Computed values

| Formula | System | Functional | Remark | Bulk-referenced ionization potential of the positively polarized surface [eV] | IE from the bulk valence band edge (P⁻ face) [eV] |
|---|---|---|---|---|---|
| free-standing (111) slab of polar orthorhombic (Pca21) Hf<sub>0.5</sub>Zr<sub>0.5</sub>O<sub>2</sub> with 5 cation layers | P along c, Hf and Zr ordered on alternate planes, 1×2 in-plane supercell, transfer of 1 O²⁻ per 91 Å² from the negative side to the positive side | r2SCAN+rVV10 | the same calculation in HSE06 missed its lab check; the k-mesh can miss a band edge | 7.33 | 7.07 |